Calculated properties

C12H11IN2S [Cc] by r2SCAN+rVV10 => conduction-band effective mass at 14° from [101] 3.8 mₑ, conduction-band effective mass at 4° from [10$\bar{1}$] 5.9 mₑ, electron effective mass along b 25 mₑ
Zn2Te3O7(TeO3) [Pnma] by DFT-r2SCAN => electron effective mass along b 1.0 mₑ, electron effective mass along a 1.3 mₑ, m$_e$* along c 7.9 mₑ
KHI [R3m] by r2SCAN+rVV10 => electron mass m* in the basal (ab) plane 0.45 mₑ, m$_e$* along c 1.6 mₑ
X1-Er$_2$SiO$_5$ by DFT-r2SCAN => conduction-band effective mass at 24° from [101] 0.53 mₑ, conduction-band effective mass at 6° from [10$\bar{1}$] 0.61 mₑ, electron effective mass along b 0.66 mₑ
W3MoTe4Se4 [P-6m2] by r2SCAN+rVV10 => electron mass m* in the basal (ab) plane 0.47 mₑ
TlSmSnBr$_6$ [P312] by r2SCAN+rVV10 => electron mass m* in the basal (ab) plane 2.5 mₑ, m$_e$* along c 1.9 mₑ
LiBiSe2 [R-3m] by DFT-r2SCAN => electron mass m* in the basal (ab) plane 0.17 mₑ, m$_e$* along c 1.1 mₑ
Na$_2$AuBi [Cmcm] by r2SCAN+rVV10 => m$_e$* along c 0.091 mₑ, electron effective mass along a 0.47 mₑ, electron effective mass along b 0.81 mₑ